Calculated properties

| crystal | symmetry | method | net spin moment [Bohr magnetons per atom] |
|---|---|---|---|
| HfZr3Nb8 | R3m | r²SCAN | 0.16 |
| NbSBr | F-43m | r²SCAN | 0.17 |
| ZrVSn | I4/mmm | r²SCAN | 0.00 |
| MnAuTe2 | P2_1/m | r2SCAN+rVV10 | 0.00 |
| Tl3PuSb2S6 | P-1 | r2SCAN+rVV10 | 0.00 |
| CrRh4Pt4 | I4/mmm | r²SCAN | 0.05 |
| dicobalt nitride | Cmmm | r²SCAN | 0.00 |
| K3Pu2SbTe6 | C2/m | r2SCAN+rVV10 | 0.00 |
| TiPd2Zn3 | P4mm | r²SCAN | 0.00 |
| LuRh3B | Pm-3m | r²SCAN | 0.09 |
| Mn3Pd12Au | P4/mmm | r²SCAN | 0.00 |
| Na3UI2Cl6 | C2/m | r2SCAN+U | 0.08 |
| Mn2Pt9Sb | P4/mmm | r²SCAN | 0.00 |
| Ba2Mg5Ag5 | Pmmm | r²SCAN | 0.07 |
| CrPd3H | Pm-3m | r²SCAN | 0.00 |
| CeYbS3 | Cmcm | r²SCAN | 0.00 |
| HfFe6Sn6 | P6/mmm | r²SCAN | 0.00 |
| Ti2I2BrCl | Pmn2_1 | r2SCAN+U+rVV10 | 0.00 |
| RbCuMnSe2S | P2_1/m | r²SCAN | 0.50 |
| KLi3U2Se6 | C2/m | r2SCAN+rVV10 | 0.33 |
| CoRuIr3 | C2/m | r²SCAN | 0.48 |
| Nb3WMn8 | P3m1 | r²SCAN | 0.00 |
| La2FeSn4 | Amm2 | r²SCAN | 0.00 |
| MgRuO4 | P2_1/c | r²SCAN | 0.00 |
| CoRuIr2O8 | Cmmm | r2SCAN+U | 0.00 |
| Y3Mn2Sb3O14 | R-3m | r2SCAN+U | 0.00 |
| RbSnP2S7 | C2 | r2SCAN+rVV10 | 0.00 |
| CsUCl4 | C2/c | r2SCAN+U | 0.50 |
| NiTaO4 | P2/c | r2SCAN+U | 0.17 |
| Ti3Pd4Si4 | Immm | r²SCAN | 0.00 |
| Sc2Fe3Ru | R-3m | r²SCAN | 1.03 |
| TaVFe2 | P4/mmm | r²SCAN | 0.53 |